unsupported 3-cation-layer HfO2 (-111) slab cleaved from the monoclinic P21/c phase, with 4 H2O taken up on each face per 44 Å² cell
functional: one-shot HSE06 on r²SCAN+rVV10 orbitals and geometries
remark: this method missed its lab check; some molecules are loosely bound and turn easily; sensitive to the arrangement of H; the k-mesh can miss a band edge
ionisation energy (from the bulk band edge, mean of both faces): 6.22 eV

unsupported 6-cation-layer Hf0.5Zr0.5O2 (001) slab cleaved from the monoclinic P21/c phase, Hf and Zr in alternate planes, 2×1 cell, bare, doped with 1 N for O and 1 F for O per 53 Å² cell, dopants in the second cation layer at the face with the lower vacuum level before doping
functional: r²SCAN+rVV10
remark: not checked against measurements; the k-mesh can miss a band edge
ionisation energy (face with the higher vacuum level before doping): 8.02 eV
ionisation energy (face with the lower vacuum level before doping): 7.14 eV
electron affinity (face with the higher vacuum level before doping): 4.10 eV
electron affinity (face with the lower vacuum level before doping): 3.22 eV
calculated band gap (counting any surface states): 3.92 eV